Calculated properties

[HSE06] Al₂Fe₆N in P4/mmm, no. 123: maximum local spin moment = 2.865 Bohr magnetons
[r2SCAN] Li₂GeTe₃ in Imm2, no. 44: E_f = -0.60 eV atom⁻¹
[PBEsol] PbAlAg₂La in P4/mmm, no. 123, 2 + 2 superlattice: E_f = -0.31 eV atom⁻¹
[rev-vdW-DF2] PtMnSe₂S₂ in Cm, no. 8, 1 + 1 superlattice: optical reflectivity at a wavelength of 589 nm = 50.62 %, real refractive index (589 nm) = 3.706, k (589 nm) = 2.805, real refractive index (193 nm) = 1.542, k (193 nm) = 1.356
[HSE06] Li₂BaO₂ in I4₁/amd, no. 141: theoretical band-gap energy = 4.26 eV
[HSE06] SnSi₂Ge₂C in Pm, no. 6, 1 + 1 superlattice: theoretical band-gap energy = 0.00 eV
[MS-B86bl] Ni₄Mn₂NbTa in P4/mmm, no. 123, 1 + 1 superlattice: average volume per atom = 12.5 A^3/atom
[HSE06] CoSi₂ in I4/mcm, no. 140 (remark: doubtful: it includes the strain energy of another functional's geometry): E_f = -0.17 eV atom⁻¹; vs measured: CoSi2 (Fm-3m): formation enthalpy = -24.6 kcal/mol (298 K)
[MACE-MPA-0 (machine-learned potential)] RhNiTa₂ in Pmm2, no. 25, 3 + 3 superlattice: E_f = -0.30 eV atom⁻¹
[r2SCAN] AgAl in P21/m: mass density = 6.652 g cm⁻³, average nearest-neighbor distance ⟨dNN⟩ = 2.683 Å, unit cell dimension a = 6.661 Å, lattice parameter b = 3.011 Å, cell parameter along the c axis = 6.738 Å, β angle of the conventional unit cell = 95.09 °
[r2SCAN] BaCaMg4Sb4 in Cmme, 2 + 2 superlattice: average volume per atom = 29.7 A^3/atom
[LAK] ZnIrTiMg in F-43m, no. 216: optical reflectivity at a wavelength of 589 nm = 54.60 %, real refractive index (589 nm) = 3.834, k (589 nm) = 3.227, real refractive index (193 nm) = 1.109, k (193 nm) = 2.202
[r2SCAN] CoInSn in P4/mbm, 1 + 1 superlattice: compression modulus = 98 GPa
[PBEsol] AlB2-type CaSi2 in P6/mmm: theoretical band-gap energy = 0.00 eV; vs measured: CaSi2 (Cc type, tetragonal): band gap = 0 eV (a metal, no gap)
[SevenNet-l3i5 (machine-learned potential)] Bi₂Yb₄O in I4/mmm, no. 139: E_f = -1.57 eV atom⁻¹
[r2SCAN] Cu₂ScZrSi₂ in Pmn2₁, no. 31, 2 + 2 superlattice: E_f = -0.69 eV atom⁻¹
[PBEsol] W2CoNi in I4/mmm: average DOS within approximately ±0.4 eV of the Fermi level = 0.837 states/eV per atom, spin polarization near the Fermi level = 1.56 %, maximum local spin moment = 0.202 Bohr magnetons, modulus of rigidity (Hill average) = 125.3 GPa, aggregate Young's modulus Y (VRH) = 328.1 GPa, second-order elastic constant C11 = 375.4 GPa
[HSE06] Sc2InAlN4 in Pm: photon energy at which the absorption coefficient reaches 10 μm⁻¹ = 4.346 eV, optical reflectivity at a wavelength of 589 nm = 17.49 %, real refractive index (589 nm) = 2.437, k (589 nm) = 0.000, real refractive index (193 nm) = 3.055, k (193 nm) = 1.725
[HSE06] Ti₂LiNaS₄ in P2/m, no. 10, 1 + 1 superlattice: average volume per atom = 16.9 A^3/atom
[PBEsol] Zn₂CdSeTe₂ in C222, no. 21: average DOS within approximately ±0.4 eV of the Fermi level = 0.042 states/eV per atom, modulus of rigidity (Hill average) = 23.83 GPa, aggregate Young's modulus Y (VRH) = 62.67 GPa, VRH Poisson's ratio = 0.315, vL (polycrystal) = 3.717 km s⁻¹, polycrystalline shear wave velocity = 1.932 km s⁻¹
[HSE06] ZnBaO₂ in R-3m, no. 166: theoretical band-gap energy = 3.77 eV
[SOGGA] CoPdSi2 in P21/m, 1 + 1 superlattice: average volume per atom = 12.8 A^3/atom
[rev-vdW-DF2] WVC₂ in Imm2, no. 44: average DOS within approximately ±0.4 eV of the Fermi level = 0.671 states/eV per atom
[PBEsol] InAuGeSe₄ in I-4, no. 82: E_f = -0.27 eV atom⁻¹